compound, space group, system, functional, computed band gap [eV], experiment
Ba2CdB2O6, C2/m, "+3% uniaxial strain along [010], other dimensions held", RS-DDH, 6.1, -
SiO2, P21/c, -, optB88-vdW, 5.6, "SiO2 (amorphous, fused silica): band gap = 9.0 eV (298 K)"
TaPtGa intermetallic, No. 194, -, r2SCAN+SOC, 0.0, -
strontium calcium sulfide (SrCa₂S₃), No. 164, -, HSE06 hybrid DFT, 3.4, -